Simulation summary

[r2SCAN+rVV10//rev-vdW-DF2] CH3C(C)C(CH)O/Ru(0001) (remark: the same calculation in rev-vdW-DF2 missed its lab check): formation energy (against CH4(g), H2O(g) and H2(g)) = 5.02 eV